Simulation summary

Calculations on the (010) surface plane of RbAuBr3 (space group C2/m) (14.9 Å film) with PBEsol+D3 yield an ionization energy of 6.2 eV.
With LDA (VWN), we obtain for Li3Al2GaO6 (space group C2/m) (remark: doubtful: it includes the strain energy of another functional's geometry) an energy of mixing from LiAlO2 and LiGaO2 in the R-3m structure of 7.548 meV/atom.